First-principles data

Formula, Symmetry, Case, Theory, Surface energy [J/m2]
SrTeF6, "C2/m, No. 12", "(100) face, 8.9 Å thin film", HSE06, 0.09